Simulation summary

At the PET-OMat-S (machine-learned potential) level, Mo2Ru2CoIrSi6 (Fmm2, orthorhombic) shows a transverse speed of sound in a polycrystal of 2.930 km/s and an elastic Debye temperature of 394.9 K.
According to PBEsol, In2Ga5P7 (R3m, rhombohedral) has a transverse speed of sound in a polycrystal of 3.197 km/s and an elastic Debye temperature of 380.0 K.
According to HSE06, YCuMnGe2 (I-4m2, tetragonal) has a transverse speed of sound in a polycrystal of 2.820 km/s and an elastic Debye temperature of 356.1 K.
According to PET-OMAD-S (machine-learned potential), LuTi2Al3Ga (Fmm2, orthorhombic) has a transverse speed of sound in a polycrystal of 3.032 km/s and an elastic Debye temperature of 387.8 K.
According to PBEsol, MgZn5S2Se4 (Cm, monoclinic) has a transverse speed of sound in a polycrystal of 2.386 km/s and an elastic Debye temperature of 284.6 K.
At the PBEsol level, Pb4Cd2Se3Te3 (Cm, monoclinic) shows a transverse speed of sound in a polycrystal of 1.605 km/s and an elastic Debye temperature of 174.9 K.
According to MACE-MPA-0 (machine-learned potential), Ti6Nb3Ni2Pd (Cmmm, orthorhombic) has a transverse speed of sound in a polycrystal of 1.980 km/s and an elastic Debye temperature of 265.4 K.
According to PBEsol, CsGaTe2 (C2) has a transverse speed of sound in a polycrystal of 1.014 km/s and an elastic Debye temperature of 94.58 K.
According to PBEsol, AuCuGa2Te3Se (Cm, monoclinic) has a transverse speed of sound in a polycrystal of 1.796 km/s and an elastic Debye temperature of 200.5 K.
According to PBEsol, Li2CaThTe4 (P2/m, monoclinic) has a transverse speed of sound in a polycrystal of 1.761 km/s and an elastic Debye temperature of 190.2 K.
According to PET-OMat-S (machine-learned potential), Ta3W6NbMo2 (Immm, orthorhombic) has a transverse speed of sound in a polycrystal of 2.434 km/s and an elastic Debye temperature of 318.1 K.
At the HSE06 level, BaMgZn2 (Amm2, orthorhombic) shows a transverse speed of sound in a polycrystal of 1.724 km/s and an elastic Debye temperature of 188.1 K.